Simulation summary

monoclinic Li3GaIn2O6 in #12
functional: HSE06@PBE
calculated energy gap: 4.2 eV